DFT results

crystal, symmetry, case, theory, lowest optical phonon frequency at Γ (imaginary shown as negative) [cm-1]
β-silicon nitride, -, "+2.25% uniaxial strain along [0001], other dimensions held", PET-OMAD-S+D3(BJ) (machine-learned potential), 170.8
AgAlPCl, R3m, -, PBE+D3(BJ), -84.12
cubic K2SnBr6, Fm-3m, -, DFT (PBE), -31.60
MoCo2Al, P4/mmm, -, DFT (PBE), 168.8
tin zirconium oxide (SnZrO3), "P4mm, tetragonal", -, SevenNet-l3i5 (machine-learned potential), -122.0
Ag2CuAl2 intermetallic, "R3m, rhombohedral", -, PET-OMat-S (machine-learned potential), 51.53
ordered Cd0.5Zn0.5O, "Pmc2_1, orthorhombic", +0.75% biaxial strain in the (010) plane, PET-OMat-S (machine-learned potential), 57.01
antifluorite magnesium stannide, -, at 0.5 GPa, DFT (PBEsol), 194.4
tin lead sulfide (SnPb2S3), "Immm, orthorhombic", -, PET-MAD-S 1.6 (machine-learned potential), -122.8
Sn3S2Se, I4/mmm, on the lattice of Pb3S2Se, DFT (PBEsol), -83.48
Al2NP, P-6m2, -, rVV10, -257.7
yttrium scandium gallium nitride (YSc2GaN4), "I4/mmm, tetragonal", -, MACE-MPA-0 (machine-learned potential), -135.0
Zr2N2S, P-3m1, +2.4% biaxial strain in the (11-20) plane, DFT (r2SCAN), 146.3
ordered In0.5Ga0.5P, "P3m1, trigonal", -, MACE-MPA-0+D3(BJ) (machine-learned potential), 46.07
rubidium vanadium chloride (RbVCl3), "P6_3/mmc, hexagonal", +2.25% biaxial strain in the (0001) plane, DFT (PBE), 12.64
hexagonal diamond Si, P63/mmc, +0.5% uniaxial strain along [1-100], PW91, 103.5